Simulation summary

MACE-MPA-0 (machine-learned potential) run on ZnCdO2 (space group P4/mmm), +3.6% biaxial strain in the (100) plane finished: volume per atom = 12.5 A^3/atom
GGA-PBE run on Ni-Zn-Al compound NiZnAl2 (space group P21/m), +1% biaxial strain in the (010) plane finished: DOS within ~0.2 eV of EF = 0.304 states/eV per atom, E_strain = 1.352 meV/atom, average in-plane stress (tensile positive) = 1.717 GPa